- e + HfF(OH)3 → F + Hf(OH)3+ + 2e (dissociative ionization, gas phase): B2GP-PLYP-D3(BJ)//ωB97X-D3(BJ) (remark: not checked against measurements) thermochemical onset at 0 K 13.34 eV
- freestanding (101)-oriented HfO2 thin film 8 cation layers thick, cut from the ferroelectric orthorhombic Pca2_1 phase, polar axis c, 1×2 cell, with 1 × (F⁻ added on the positive face and O replaced by F on the negative face) per 73 Å² cell: r2SCAN+rVV10 (remark: not checked against measurements) mean bond length in cation plane 7 from the P+ surface 2.120 Å, mean bond length in cation plane 8 from the P+ surface 2.065 Å
- amorphous In2O3, O atom (of a hydroxyl; neighbours In at 2.23 Å (which has 6 O), In at 2.28 Å (6 O), In at 2.38 Å (6 O), In at 2.58 Å (6 O); H at 0.970 Å; 0.97 Å from the defect) at interstitial H (charge +1; as a hydroxyl; nearest metals In at 2.5 Å, In at 2.5 Å, In at 2.6 Å, In at 2.7 Å and In at 2.8 Å), 1 eV broadening, energy scale calibrated to ZnO's measured peak: r2SCAN with a full core hole (remark: such values missed their lab check; a learned potential made the glass) O K-edge XANES onset energy at σ = 0.25 Mb 533.48 eV, O K-edge absorption centroid position in the 528–548 eV window 539.23 eV, X-ray absorption peak energy E_p (O K edge, 1st of 2 peaks) 535.6 eV, O K-edge NEXAFS peak energy (2nd peak out of 2) 539.5 eV
- gas-phase reaction AlMe2(CF3) → AlMe2 + CF3: PBE0-D3(BJ) Al-C internuclear distance to the outgoing ligand in the undissociated reactant 2.036 Å, sum of Wiberg-Mayer bond orders to the leaving ligand 0.71, inverse compliance constant of the breaking bond 194 N/m, q_Bader(LG), reactant (LG = leaving group) -0.82 e, D_e to unrelaxed fragments 364 kJ/mol
- S in place of one Si atom 1.9 Å below the Si-terminated TaSi2(10-12) surface: rev-vdW-DF2 vertical position of S above the clean surface's outermost atoms -1.70 Å, distance of S from the ideal lattice position 0.23 Å, closest sulfur–tantalum contact distance 2.47 Å, closest sulfur–silicon contact distance 2.53 Å, q_Bader(S) -1.05 e, largest shift in a host atom's position 0.37 Å
- gas-phase dissociation AsCl2(NHMe) → AsCl2 + NHMe: ωB97M-V//ωB97X-D3(BJ) (remark: not checked against measurements) bond dissociation energy at 0 K 2.77 eV
- alpha-Al2O3 in R-3c, N on O's site next to interstitial H, charge +1, spin 1/2, about C1 symmetry, nucleus: N with 1 H at 1.03 Å and 4 Al at 1.93 to 2.22 Å, part of the defect and with the most spin: PBEsol on HSE06 geometries isotropic hyperfine parameter A_iso of ¹⁴N 12.1 MHz, ¹⁴N dipolar HFCC A_dip (A∥ = A_iso + 2A_dip) 27.4 MHz, e²Qq/h (¹⁴N) 3.50 MHz, spin-up minus spin-down electron count in the atom's Voronoi cell 0.514 electrons
- Hf0.5Zr0.5O2:Al,Ge (P21/c monoclinic), Al on 6.25% and Ge on 3.12% of cation sites, compensating vacancies on 1.56% of O sites, stress-free, one quasi-random Zr15Hf14Al2GeO63 cell: PBEsol (remark: not checked against measurements) ΔE relative to the polar Pca2_1 phase -40.7 meV per formula unit
- bare tungsten(110), reaction Ru(EtCp)2 → C14H17Ru* + H* (by C-H scission; Ru(EtCp)2 = bis(ethylcyclopentadienyl)ruthenium) at a full inhibitor layer of 3-hexyne (bound by hexyne → C6H9* + ½ H2; 3.4 per nm²), 1.48 nm² cell, gas at 10 Pa: transition-state theory on optB88-vdW//r2SCAN+rVV10 (remark: not checked against measurements; an unconfirmed saddle; with estimated vibrations) Arrhenius parameter E_a for the rate constant from the adsorbed state at 250 °C 1.87 eV, common logarithm of the forward reaction rate coefficient (per second, from the adsorbed state) at 250 °C -5.4, log10 k_r (reverse reaction, k_r in s⁻¹) at 250 °C 8.0, log10 of the reactive uptake coefficient at 250 °C -15.5
- amorphous InGaZnO4 (cooled at 270 K/ps), O atom (bonded to 1 In and 2 Ga; to 2 In and 1 Ga without the defect; 3.05 Å from the defect) at interstitial H (charge -1; as H on metal; nearest metals In at 1.8 Å, Zn at 2.1 Å, In at 2.8 Å, Ga at 3.1 Å and Zn at 3.3 Å): HSE06 on r2SCAN geometries (remark: such values missed their lab check; a learned potential made the glass; usually not the lowest form at this charge; includes a lasting rearrangement of the glass) ¹⁷O quadrupole coupling constant (C_Q) 5.24 MHz
- the gas-phase reaction HfCl4 + SiH3OSiOSiH3 → Hf(SiCl(OSiH3)2)Cl3, second reactant: a molecular model of a twofold Si, which is a silylene; surface modeled: silica: transition-state theory with Eckart tunneling on ωB97M-V//ωB97X-D3(BJ) (remark: not checked against measurements; overstated, as the saddle lies below the reactants) decadic logarithm of the reaction rate constant in cm³ per molecule per second at 100 °C in the high-pressure limit -11.4, decadic logarithm of the reaction rate constant in cm³ per molecule per second at 200 °C in the high-pressure limit -12.3, decadic logarithm of the reaction rate constant in cm³ per molecule per second at 300 °C in the high-pressure limit -12.8, decadic logarithm of the reaction rate constant in cm³ per molecule per second at 400 °C in the high-pressure limit -13.2
- RuAl(110)/TaN(111)/RuAl(110) sandwich with CsCl-type RuAl and 7 atomic planes of Ta-terminated rock-salt TaN, listed from the bottom up, matched at 8:12:8 surface cells, strained by up to 3%, each crystal's close-packed rows turned from the last one's by 7° then 7°: LAK + Landauer transport (remark: the same calculation in r2SCAN missed its lab check on sharp joins of pure metals; an idealized interface) specific resistance 3.93 fΩ m², average probability of electron reflection 84.2 %, G/A (Landauer) 0.2142 ×10¹⁵ S/m²
- gas-phase dissociative electron attachment e⁻ + ZnEt(nPr) → ZnEt⁻ + nPr: CCSD(T)//ωB97X-D3(BJ) (remark: not checked against measurements) thermochemical onset at 0 K 2.17 eV
- bare ruthenium(0001), reaction HfCl4 → HfCl3* + Cl* at a full inhibitor layer of methanethiol (bound by MeSH → CH3S* + ½ H2; 6.3 per nm²), 1.57 nm² cell: optB88-vdW//r2SCAN+rVV10 (remark: not checked against measurements; an unconfirmed saddle) E_TS relative to the separated reactants -0.29 eV, activation barrier from the adsorbed state 0.59 eV, change in transition-state energy on inhibition, inhibited minus uninhibited, most favourable site on each surface 1.95 eV
- reaction TeCl(NCO)(g) → Te(NCO)(g) + Cl(g): ωB97M-V//ωB97X-D3(BJ) (remark: not checked against measurements) bond dissociation energy at 0 K 2.53 eV
- the first transition state in the aqueous cleavage of the Y-O bond of YCl2(H2O)-OY(OH)2(H2O) (a cluster model of Y2O3) by HCl, 3 further explicit waters, etchant at 1 mol/L, its parts already together, a path on which the metal first binds the new group; at this point: Y-Cl forms: B3LYP-D4/C-PCM Y–O_LG distance (LG: leaving group) 2.263 Å, modulus of the imaginary frequency ω_i 59 cm-1, Y-Cl distance (forming bond) 3.623 Å, angle of the bond being formed to the leaving-group bond 69 °
- AuScSi in P-6m2: r2SCAN + Boltzmann transport with electron-phonon scattering (remark: this method missed its lab check on Hall coefficients for a constant mean free path) ordinary Hall coefficient for B ∥ a and ω_cτ ≪ 1 at 295 K (R_H < 0 for electrons) 201 ×10⁻¹⁰ m³/C, initial slope dρ_H/dB of the ordinary Hall resistivity at 295 K for B ∥ c (negative if electron-like) 233 ×10⁻¹⁰ m³/C, directional mean of the ordinary Hall coefficient for ω_cτ ≪ 1 at 295 K (R_H < 0 for electrons) 212 ×10⁻¹⁰ m³/C, lattice-scattering-limited Hall mobility at 295 K based on averages over directions 390 cm²/(V s)
- Sn substituting for Cu at the (101)[010] symmetric tilt grain boundary in θ-CuAl2, one solute atom per 0.92 nm²: RPBE (remark: not checked against measurements; a lower structure of the clean boundary exists) Rice-Wang change in work of separation per solute atom, solute at its most stable site on either fracture surface (negative if embrittling) -1.55 eV
- the reaction 4 Zn(C2H5)2(g) + MoI4(g) → Mo(s) + 4 Zn(C2H5)I(g) + 4 C2H4(g) + 2 H2(g): RPBE//rev-vdW-DF2 (remark: this method missed its lab check, putting depositions too far uphill) reaction energy (electronic) -0.44 eV, Gibbs free energy of reaction at 200 °C and 1 bar partial pressure of each gas -4.20 eV, Gibbs free energy of reaction at 300 °C and 1 bar partial pressure of each gas -4.86 eV, Gibbs free energy of reaction at 400 °C and 1 bar partial pressure of each gas -5.52 eV
- water-induced Ge–H bond rupture in GeH(SiH3)F–H, a cluster model for SiGe, in aqueous solution, 3 further explicit waters, in pure water, associative path: r2SCAN-D4/SMD//B3LYP-D4 (remark: this method missed its lab check; the change with temperature is unreliable; ωB97M-V's barriers for Ge and SiGe are far above those from measured etch rates) log10 of the Eyring rate constant per bond (s⁻¹) in pure water at 80 °C -4.9, log10 of the Eyring rate constant per bond (s⁻¹) in pure water at 160 °C -3.1
- otherwise H-covered Si(110), band of the bend of SiH bonded to three Si (4 modes per cell) at the reacting site before the step Si2H6(g) → SiH3* + SiH3* (at two bonded surface atoms (bare Ge and bare Ge)), 1.3 nm² cell: r2SCAN+rVV10 minimum harmonic wavenumber among the band's modes 617 cm-1, max. harmonic freq. in the band 635 cm-1
- wurtzite ZnO doped with 66.7% Mg on the cation sites, (0001) film at +2% biaxial strain, one quasi-random Mg32Zn16O48 cell: LDA (remark: not checked against measurements) longitudinal acoustic velocity along c (open circuit) 6.61 km s⁻¹
- initially bare Si0.5Ge0.5(100), with buckled dimers (p(2×2)), after adsorbing 1.6 Br per nm², 1.23 nm² cell: rev-vdW-DF2//r2SCAN+rVV10 (remark: one random arrangement of the alloy; r2SCAN+rVV10 missed its lab check on level shifts) vacuum level offset between the modified and unmodified surfaces (modified minus unmodified), referenced to the bulk-like region of the slab 0.35 eV
- one Nb atom on free-standing monolayer 1T-HfSe2 with one Se vacancy in the upper face: r2SCAN+rVV10 (remark: this method missed its lab check; may not be converged) penetration transition-state energy vs. free atom -2.35 eV, energy at the through-sheet saddle point with respect to bulk niobium 4.42 eV